{"compound": "TlAgFeCl₅", "space_group": "C2/c, #15", "method": "r²SCAN+U+rVV10", "sizes of spin moments (with spin-orbit coupling, Fe) [μB]": 3.87}
{"compound": "Mg₂CoAuN", "space_group": "P4/mmm, #123", "method": "r²SCAN", "absorption of a small sphere in water (400 to 700 nm) [μm²/μm³]": 18, "absorption of a small sphere in water (700 to 1350 nm) [μm²/μm³]": 4.0}